Computed values

Crystal, System, Method, Remark, Frequency of the a-polarised soft phonon [cm-1], Soft phonon frequency for polarization along b [cm-1], Frequency of the soft mode polarized along c [cm-1], Proportion of the ionic dielectric response along a arising from the soft phonon, Fraction of the b-axis ionic permittivity due to the soft mode, Fractional soft-mode contribution to ε_ion along c
rutile TiO2 with 2 Al for Ti and 1 O vacancy in 8 formula units, "lowest arrangement found, (100) film clamped to the lattice of RuO2, space group Cm, the ideal rutile cell's axes", DFT-LDA, "the same calculation in r2SCAN+rVV10 missed its lab check; functionals give different space groups; the cell is polar, so this may be a frozen ferroelectric's response; r2SCAN+rVV10 missed a lab check of how strain shifts anatase's soft mode; undoped rutile TiO2 comes out much too soft", 251, 167, 129, 0.17, 0.10, 0.34
rutile-type TiO2 with 2 substitutional Al on the Ti sublattice and 1 vacancy on the O sublattice per 16-formula-unit cell, "film orientation: (110), strain: 50% of that for lattice match to SnO2, configuration: lowest-energy found, space group: Cm, axes: ideal rutile (a ≤ b)", r2SCAN+rVV10, "this method missed its lab check; the rutile cell can't hold a distortion that may lower it; for one orientation of the dopants; the cell is polar, so this may be a frozen ferroelectric's response; r2SCAN+rVV10 missed a lab check of how strain shifts anatase's soft mode; undoped rutile TiO2 comes out much too soft", 58, 58, 95, 0.40, 0.40, 0.57
"(Sc, Ta) co-doped anatase TiO2 (2 Sc_Ti + 2 Ta_Ti in 8 f.u.)", "lowest-energy configuration found, relaxed to zero stress, space group P-1, parent anatase axes with a ≤ b", DFT-LDA, the same calculation in r2SCAN+rVV10 missed its lab check, 98, 52, 370, 0.70, 0.20, 0.36
(001) rs-SrO/rs-BaO SL, "alternating 1 and 1 cation layers, zero stress, space group P4mm, pseudocubic axes with a ≤ b", DFT-LDA, "the same calculation in r2SCAN+rVV10 missed its lab check; functionals disagree on whether it's polar; the cell is polar, so this may be a frozen ferroelectric's response", 93, 93, 189, 0.24, 0.24, 0.82
Ba-substituted perovskite SrTiO3 (2 Ba on Sr sites per 8 formula units), "Cm (No. 8), single SQS cell at zero stress, a ≤ b ≤ c in the pseudocubic setting", r2SCAN+rVV10, "this method missed its lab check; the cell is polar, so this may be a frozen ferroelectric's response; omits the quantum motion that keeps real SrTiO3 non-polar", 55, 97, 97, 0.98, 0.22, 0.22
MgO with the sodium chloride structure, "(001)-oriented film under +1% biaxial strain, space group I4/mmm, pseudocubic setting with a ≤ b", DFT (PBEsol), the same calculation in r2SCAN+rVV10 missed its lab check; r2SCAN+rVV10 missed a lab check of how strain shifts anatase's soft mode, 360, 360, 414, 1, 1, 1
perovskite LaScO3, "(001) film at +1% biaxial strain, space group P21/m, pseudocubic axes a ≤ b", r2SCAN+rVV10, this method missed its lab check; r2SCAN+rVV10 missed a lab check of how strain shifts anatase's soft mode, 156, 135, 156, 0.36, 0.59, 0.24
Ca3Hf2O7 member of the Ruddlesden-Popper homologous series, "(001) film at 0% biaxial strain, space group Cmc21, the ideal Ruddlesden-Popper cell's axes a ≤ b", r2SCAN+rVV10, this method missed its lab check; r2SCAN+rVV10 missed a lab check of how strain shifts anatase's soft mode, 171, 171, 129, 0.12, 0.12, 0.11
"Y-substituted rutile TiO2 with interstitial hydrogen (8-f.u. supercell, 1 Y_Ti, 1 H_i)", "lowest-energy configuration found, relaxed to zero stress, space group P1, parent rutile axes with a ≤ b", r2SCAN+rVV10, "this method missed its lab check; the cell is polar, so this may be a frozen ferroelectric's response; undoped rutile TiO2 comes out much too soft", 181, 181, 108, 0.57, 0.54, 0.26
rutile TiO2 with 2 Ga for Ti and 1 O vacancy in 8 formula units, "lowest arrangement found, (110) film clamped to the lattice of SnO2, space group P1, the ideal rutile cell's axes a ≤ b", DFT-LDA, "the same calculation in r2SCAN+rVV10 missed its lab check; for one orientation of the dopants; the cell is polar, so this may be a frozen ferroelectric's response; r2SCAN+rVV10 missed a lab check of how strain shifts anatase's soft mode; undoped rutile TiO2 comes out much too soft", 67, 67, 67, 0.22, 0.33, 0.13
Ca3Zr2O7 member of the Ruddlesden-Popper homologous series, "(001) film at -2% biaxial strain, space group Cmc21, the ideal Ruddlesden-Popper cell's axes a ≤ b", DFT-LDA, the same calculation in r2SCAN+rVV10 missed its lab check; r2SCAN+rVV10 missed a lab check of how strain shifts anatase's soft mode, 88, 88, 73, 0.21, 0.21, 0.53
perovskite SrSnO3, "(001) film at -1% biaxial strain, space group P21/m, pseudocubic axes a ≤ b", DFT (PBEsol), the same calculation in r2SCAN+rVV10 missed its lab check; r2SCAN+rVV10 missed a lab check of how strain shifts anatase's soft mode, 153, 144, 158, 0.18, 0.31, 0.11
LaLuO3 in its perovskite form, "(001) thin film at a biaxial misfit strain of 0%, Pnma symmetry, a ≤ b in pseudocubic notation", DFT (PBEsol), the same calculation in r2SCAN+rVV10 missed its lab check; r2SCAN+rVV10 missed a lab check of how strain shifts anatase's soft mode, 127, 85, 127, 0.21, 0.45, 0.21
(100)-oriented TiO2/SnO2 superlattice in the rutile structure, "P2/m phase, 5/1 stacking of cation planes, no applied stress, in the undistorted rutile frame", r2SCAN+rVV10, this method missed its lab check; the rutile cell can't hold a distortion that may lower it; functionals disagree on whether it's polar; undoped rutile TiO2 comes out much too soft, 187, 144, 32, 0.25, 0.16, 0.85
"anatase TiO2:La,H (2 La replacing Ti, 2 interstitial H, 8-formula-unit cell)", "lowest-energy configuration found, relaxed to zero stress, space group P-1, parent anatase axes with a ≤ b", DFT-LDA, the same calculation in r2SCAN+rVV10 missed its lab check; the anatase cell is partly reconstructed, 236, 239, 153, 0.12, 0.38, 0.10
LaAlO3 in its perovskite form, "coherently strained (111) film, biaxial ε_∥ = -2%, C2/m symmetry, referred to pseudocubic axes with c ≥ b ≥ a", DFT (PBEsol), the same calculation in r2SCAN+rVV10 missed its lab check; r2SCAN+rVV10 missed a lab check of how strain shifts anatase's soft mode, 179, 179, 179, 0.50, 0.18, 0.14
"TiO2:Mg,Ta (rutile, 2 Mg_Ti + 4 Ta_Ti in 12 f.u.)", "lowest arrangement found, stress-free, space group Cmmm, the ideal rutile cell's axes a ≤ b", DFT (PBEsol), the same calculation in r2SCAN+rVV10 missed its lab check; undoped rutile TiO2 comes out much too soft, 45, 45, 90, 0.63, 0.63, 0.75
Sr2ZrO4 member of the Ruddlesden-Popper homologous series, "unstressed P42/ncm phase, ideal Ruddlesden-Popper setting with a ≤ b", r2SCAN+rVV10, this method missed its lab check, 144, 144, 177, 0.22, 0.22, 0.29
rutile TiO2 with 1 Sc for Ti and 1 interstitial H in 8 formula units, "lowest arrangement found, stress-free, space group P1, the ideal rutile cell's axes a ≤ b", r2SCAN+rVV10, this method missed its lab check; undoped rutile TiO2 comes out much too soft, 78, 176, 116, 0.17, 0.48, 0.11
(111) superlattice composed of the perovskites SrTiO3 and LaAlO3, "I-4 structure, 1/1 cation layers per period, no external stress, a ≤ b ≤ c in pseudocubic notation", DFT-LDA, the same calculation in r2SCAN+rVV10 missed its lab check; omits the quantum motion that keeps real SrTiO3 non-polar, 38, 38, 150, 0.31, 0.31, 0.17
perovskite CaTiO3 with 1 N for O and 1 F for O in 8 formula units, "lowest arrangement found, stress-free, space group P1, pseudocubic axes a ≤ b ≤ c", DFT (PBEsol), "the same calculation in r2SCAN+rVV10 missed its lab check; functionals disagree on how polar it is; the cell is polar, so this may be a frozen ferroelectric's response", 136, 96, 112, 0.12, 0.38, 0.36
rutile-type TiO2, "(100) film strained 25% of the way to the lattice of IrO2, space group P42/mnm, the ideal rutile cell's axes", DFT-LDA, the same calculation in r2SCAN+rVV10 missed its lab check; functionals disagree on whether it's polar; r2SCAN+rVV10 missed a lab check of how strain shifts anatase's soft mode; undoped rutile TiO2 comes out much too soft, 110, 109, 59, 0.98, 0.98, 1
Zr-substituted perovskite SrTiO3 (1 Zr on Ti sites per 4 formula units), "coherently strained (110) film, biaxial ε_∥ = -2%, P1 symmetry, referred to pseudocubic axes with b ≥ a", DFT-LDA, "the same calculation in r2SCAN+rVV10 missed its lab check; for one orientation of the dopants; the cell is polar, so this may be a frozen ferroelectric's response; r2SCAN+rVV10 missed a lab check of how strain shifts anatase's soft mode; omits the quantum motion that keeps real SrTiO3 non-polar", 72, 72, 72, 0.14, 0.25, 0.74
anatase TiO2 with 1 Y for Ti and 1 interstitial H in 16 formula units, "lowest arrangement found, stress-free, space group Pm, the ideal anatase cell's axes a ≤ b", DFT-LDA, "the same calculation in r2SCAN+rVV10 missed its lab check; the cell is polar, so this may be a frozen ferroelectric's response; its symmetry isn't settled", 16, 252, 286, 0.42, 0.35, 0.11